First-principles data

We ran DFT (r2SCAN) on an H atom (neighbours Zn at 1.67 Å (which has 3 O), Zn at 1.74 Å (3 O); nearest O at 2.90 and 2.92 Å) at an O vacancy holding one H (charge 0; as H on metal; the missing O was bonded to 1 Ga and 2 Zn; nearest metals Zn at 1.8 Å, Zn at 2.1 Å, Zn at 2.7 Å, Ga at 2.7 Å and Zn at 2.8 Å) in amorphous Ga-Zn oxide (Ga:Zn = 1:5) (remark: not checked against measurements; a learned potential made the glass; this form is never the stable one in HSE06) and found that its ¹H a_iso is 8.2 MHz, its ¹H HFCC (smallest-magnitude principal component) is 7.1 MHz, its principal hyperfine parameter A_ii of ¹H (second largest in magnitude) is 7.7 MHz and its principal value of A(¹H) with the largest magnitude is 9.7 MHz.
When an H atom (neighbours Zn at 1.65 Å (which has 3 O), In at 1.88 Å (5 O); nearest O at 2.44 and 2.66 Å) at an O vacancy with one H 2.7 Å away (charge 0; as H on metal; the missing O was bonded to 1 In and 3 Zn; the metals nearest to the vacant site are Zn at 1.9 Å, Zn at 2.0 Å, In at 2.2 Å, Zn at 2.2 Å and Zn at 3.1 Å) in amorphous In-Ga-Zn oxide (In:Ga:Zn = 5:1:6) is calculated with HSE06 on r2SCAN geometries (remark: not checked against measurements; a learned potential made the glass; it may ionize in a larger cell; this form is never the stable one in HSE06), the ¹H a_iso is 23.8 MHz, the ¹H HFCC (smallest-magnitude principal component) is 21.7 MHz, the principal hyperfine parameter A_ii of ¹H (second largest in magnitude) is 22.1 MHz and the principal value of A(¹H) with the largest magnitude is 27.6 MHz.
When an H atom (neighbours In at 1.79 Å (which has 5 O), In at 1.98 Å (5 O); nearest O at 2.47 and 2.52 Å) at an O vacancy with one H 3.8 Å away (charge 0; as H on metal; the missing O was bonded to 2 In and 1 Zn; the metals nearest to the vacant site are Zn at 1.6 Å, Ga at 1.8 Å, Zn at 2.2 Å, Zn at 3.1 Å and In at 3.1 Å) in amorphous InGaZnO_x (In/Ga/Zn molar ratio 2/1/2) is calculated with LAK on r2SCAN geometries (remark: not checked against measurements; a learned potential made the glass; this form is never the stable one in HSE06), the ¹H a_iso is 8.7 MHz, the ¹H HFCC (smallest-magnitude principal component) is 7.7 MHz, the principal hyperfine parameter A_ii of ¹H (second largest in magnitude) is 8.1 MHz and the principal value of A(¹H) with the largest magnitude is 10.3 MHz.
When an H that isn't a hydroxyl's at an O vacancy holding one H (charge 0; with one electron trapped on metals) in amorphous In-Ga-Zn oxide (In:Ga:Zn = 1:4:1) is calculated with DFT (r2SCAN) (remark: not checked against measurements; a learned potential made the glass; such forms are almost never the stable ones; most sites may ionize in a larger cell; some sites aren't minima in HSE06; some sites have a separate and much higher structure than the next lower charge's), the ¹H A_iso, averaged over the 3 sites where it is bonded to 1 In and 1 Ga is 55 MHz.
When an H atom (neighbours Ga at 1.54 Å (which has 3 O), Zn at 2.23 Å (4 O); nearest O at 2.63 and 2.66 Å) at an O vacancy holding one H (charge 0; as H on metal; the missing O was bonded to 2 Ga and 1 Zn; nearest metals Ga at 1.6 Å, Zn at 2.1 Å, Ga at 2.8 Å, Ga at 3.1 Å and Ga at 3.2 Å) in amorphous Ga-Zn oxide (Ga:Zn = 5:1) is calculated with LAK on r2SCAN geometries (remark: not checked against measurements; a learned potential made the glass; this form is never the stable one in HSE06), the ¹H a_iso is 5.7 MHz, the ¹H HFCC (smallest-magnitude principal component) is 4.5 MHz, the principal hyperfine parameter A_ii of ¹H (second largest in magnitude) is 4.9 MHz and the principal value of A(¹H) with the largest magnitude is 7.6 MHz.
We ran DFT (r2SCAN) on an H that isn't a hydroxyl's at an O vacancy holding one H (charge 0; with one electron trapped on metals) in amorphous InGaZnO_x (In/Ga/Zn molar ratio 5/1/3) (remark: not checked against measurements; a learned potential made the glass; such forms are almost never the stable ones; most sites may ionize in a larger cell; some sites aren't minima in HSE06; some sites ionize in HSE06) and found that its mean ¹H A_iso over 5 sites is 59 MHz, its ¹H isotropic hyperfine coupling a_iso (lowest of 5 sites) is 13 MHz, its isotropic ¹H HFCC (max. of 5 sites) is 96 MHz and its 1σ spread in A_iso(¹H) across 5 sites is 35 MHz.
We ran HSE06 on r2SCAN geometries on an H atom (neighbours Ga at 1.55 Å (which has 3 O); nearest O at 2.54 and 2.73 Å) at an O vacancy holding one H (charge 0; as H on metal; the missing O was bonded to 2 Ga and 1 Zn; nearest metals Ga at 1.8 Å, Ga at 1.8 Å, Ga at 3.5 Å, Zn at 3.6 Å and Zn at 3.6 Å) in a-Ga-Zn-O (cation ratio Ga:Zn = 1:1) (remark: not checked against measurements; a learned potential made the glass; this form is never the stable one in HSE06) and found that its ¹H a_iso is 122 MHz, its ¹H HFCC (smallest-magnitude principal component) is 115 MHz, its principal hyperfine parameter A_ii of ¹H (second largest in magnitude) is 117 MHz and its principal value of A(¹H) with the largest magnitude is 133 MHz.
When an H atom (neighbours Ga at 1.61 Å (which has 3 O), Ga at 1.91 Å (4 O); nearest O at 2.31 and 2.47 Å) at an O vacancy with one H 4.1 Å away (charge 0; as H on metal; the missing O was bonded to 1 In and 2 Ga; the metals nearest to the vacant site are In at 1.7 Å, Ga at 2.3 Å, Zn at 2.3 Å, Zn at 3.8 Å and Ga at 3.8 Å) in low-density amorphous structure of InGaZnO4 at 4.75 grams per cubic centimetre is calculated with DFT (r2SCAN) (remark: not checked against measurements; a learned potential made the glass; this form is never the stable one in HSE06), the ¹H a_iso is 13.8 MHz, the ¹H HFCC (smallest-magnitude principal component) is 12.4 MHz, the principal hyperfine parameter A_ii of ¹H (second largest in magnitude) is 13.4 MHz and the principal value of A(¹H) with the largest magnitude is 15.8 MHz.
When an H atom (neighbours Zn at 1.57 Å (which has 3 O), In at 1.95 Å (4 O); nearest O at 2.34 and 2.54 Å) at an O vacancy with one H 3.6 Å away (charge 0; as H on metal; the missing O was bonded to 2 In and 2 Zn; the metals nearest to the vacant site are In at 1.9 Å, In at 2.2 Å, Zn at 2.3 Å, Zn at 2.5 Å and In at 3.5 Å) in amorphous InGaZnO_x (In/Ga/Zn molar ratio 1/1/4) is calculated with DFT (r2SCAN) (remark: not checked against measurements; a learned potential made the glass; it may ionize in a larger cell; this form is never the stable one in HSE06), the ¹H a_iso is 6.3 MHz, the ¹H HFCC (smallest-magnitude principal component) is 4.9 MHz, the principal hyperfine parameter A_ii of ¹H (second largest in magnitude) is 5.6 MHz and the principal value of A(¹H) with the largest magnitude is 8.5 MHz.